PBEsol gives Sc3In2N5 [I4/mmm, #139] a volume per atom of 11.8 Å^3/atom.
PBE+D3(BJ) predicts that a sheet of TiSnSSe3 [Pm, #6] (2 layers) has a vacuum work function of 5.69 eV.
HSEsol predicts that Ti substituting for Sb (site 2 of 3) in a sheet of BiSb3Se2Te4 (1 in 6) has a total spin magnetic moment of the cell of 0.995 Bohr magnetons and a largest local magnetic moment (spin contribution) of 0.883 Bohr magnetons.
revPBE predicts that MoP2 (molybdenum diphosphide) [Cmc21, #36] has an electronic density of states near the Fermi level (within about 0.2 eV) of 0.166 states/eV per atom.
SevenNet-l3i5 (machine-learned potential) predicts that MoCrB4 [R-3m, #166] has a formation energy of -0.45 eV atom⁻¹.
PBEsol gives Zn substituting for Al in Ti6InAlC2 [P4/mmm, #123] (1 in 4) an electronic density of states near the Fermi level (within about 0.4 eV) of 0.654 states/eV per atom.
PBE predicts that a (110) slab of Ca2SrPBi [P4/mmm, #123] (12.3 Å film) has a surface energy σ of 0.38 J m-2.
PBEsol gives Zn substituting for Fe in FeCo2Ni [P4/mmm, #123] (12.5% Zn) an electronic density of states near the Fermi level (within about 0.4 eV) of 0.986 states/eV per atom, a spin polarization around the Fermi energy of -53.10 %, a total spin magnetic moment of the cell of 48.47 Bohr magnetons and a largest local magnetic moment (spin contribution) of 2.625 Bohr magnetons.
PBE gives the (001) surface of B20 RuGe [P213] (12.2 Å film) a surface energy σ of 1.61 J m-2.
PBEsol predicts that a (110) film of InAs (indium arsenide) (about 11 Å thick, with Sb for the outermost As) has an average nearest-neighbor distance ⟨dNN⟩ of 2.645 angstrom, a thickness d from the bottommost to the topmost atom of 9.604 angstrom and a substituent–host NN distance in the slab of 2.757 angstrom.
PBEsol gives Ge substituting for P in marcasite ruthenium diphosphide (25% Ge) a computed gap between the highest occupied and lowest unoccupied levels of 0.000 eV.
PET-MAD-S 1.6 (machine-learned potential) gives TiTaAgAl3 [Amm2, #38] a shear modulus (VRH average) of 79.94 GPa, a VRH-averaged elastic modulus E of 195.7 GPa, a ν_VRH of 0.224, an aggregate compressional wave velocity VP of 5.613 km s⁻¹, a transverse wave speed cT in a polycrystalline solid of 3.348 km s⁻¹ and a Debye temperature derived from elastic moduli of 436.0 K.
RPBE predicts that the (100) surface of TiVSi2 [Immm] (6.8 Å film) (remark: doubtful: it includes the strain energy of another functional's geometry) has a surface energy σ of 1.52 J m-2.
PBE gives KSbO3 [R-3] a computed energy band gap of 2.65 eV.
SevenNet-0 (machine-learned potential) gives the (001) surface of W2MoSi6 [Immm] (14.5 Å film) a surface energy σ of 1.92 J m-2.
PBE0@PBE predicts that a (001) slab of Li4NH (lithium nitride hydride) [I41/a, #88] (12.3 Å film) has a computed energy band gap of 2.58 eV.
r2SCAN+rVV10 gives a sheet of CrOCl [Pmmn] (1 layer) a me* of 1.18 m_0.
optB88-vdW gives BaPb3S4O12 [Pm, #6] (remark: doubtful) a me* of 1.07 m_0.
PBE predicts that the (110) surface of NiPdSi [F-43m] (9.8 Å film) has a computed energy band gap of 0.00 eV.
LDA gives a (111) slab of vacancy-ordered double perovskite rubidium hexachlorotellurate (12.2 Å film) an electron affinity χ of 3.69 eV.
HSE06 gives a (11-20) slab of EuSrAsI [R3m, #160] (4.5 Å film) a valence band maximum below the vacuum level of 3.78 eV.
PBE predicts that a Mn substitutional in Ni (nickel) (1 in 27) has a cell parameter a of 3.527 angstrom, an average distance from the dopant site to its 12 nearest neighbors of 2.495 angstrom and a per-atom volume change ΔV/V0 of 0.637 %.
PBE predicts that neutral Ga on the Te site in a sheet of InGaSeTe (36-atom cell, from the pure elements) has a ΔEf of 2.06 eV.
optB88-vdW gives a neutral Nb monovacancy in sulvanite copper niobium sulfide (32-atom cell) a total spin magnetic moment of the cell of 0.998 Bohr magnetons and a largest local magnetic moment (spin contribution) of 0.163 Bohr magnetons.